formula, system, functional, remark, result
amorphous gallium zinc oxide with an atomic Ga:Zn ratio of 5:1, "Ga atom (bonded to 5 O; 3.93 Å from the defect) at interstitial H (charge -1; as a hydroxyl; nearest metals Ga at 2.4 Å, Ga at 2.6 Å, Zn at 2.6 Å, Ga at 2.7 Å and Zn at 2.9 Å)", r²SCAN, such values missed their lab check; a learned potential made the glass; metals trap two of the electrons; includes a lasting rearrangement of the glass, quadrupole interaction constant C_Q of the ⁷¹Ga nucleus -4.2 MHz; quadrupolar asymmetry parameter ηQ 0.86
amorphous indium gallium oxide with an atomic In:Ga ratio of 1:5, "Ga atom (bonded to 4 O at 1.81 to 1.89 Å), undefected host, quenched structure no. 8", r²SCAN with semicore states, such values missed their lab check; a learned potential made the glass, quadrupole interaction constant C_Q of the ⁷¹Ga nucleus 14.5 MHz
amorphous gallium zinc oxide with an atomic Ga:Zn ratio of 2:1, "Ga atom (bonded to 4 O and 1 H; to 4 O without the defect; 1.62 Å from the defect) at an O vacancy holding one H (charge +1; as H on metal; the missing O was bonded to 2 Ga and 1 Zn; nearest metals Ga at 1.6 Å, Zn at 1.9 Å, Ga at 2.1 Å, Zn at 3.4 Å and Zn at 3.7 Å)", HSE06 on r²SCAN geometries, such values missed their lab check; a learned potential made the glass, quadrupole interaction constant C_Q of the ⁷¹Ga nucleus -16.9 MHz
amorphous indium gallium oxide with an atomic In:Ga ratio of 1:2, "Ga atom (bonded to 4 O; 3.17 Å from the defect) at an O vacancy holding two H (charge 0; as two H on metals; the missing O was bonded to 2 Ga; nearest metals Ga at 1.7 Å, Ga at 1.9 Å, Ga at 2.6 Å, In at 3.4 Å and In at 3.5 Å)", LAK on r²SCAN geometries, such values missed their lab check; a learned potential made the glass; includes a lasting rearrangement of the glass, quadrupole interaction constant C_Q of the ⁷¹Ga nucleus 17.6 MHz